With r2SCAN, we obtain for Ti3Mo2Pt [P4/mmm] a permittivity at 633 nm (ε1) of -7.9 and a permittivity at 633 nm (ε2) of 24.
With r2SCAN, we obtain for Ta4BAs [P4/mcc] a permittivity at 633 nm (ε1) of 3.6 and a permittivity at 633 nm (ε2) of 25.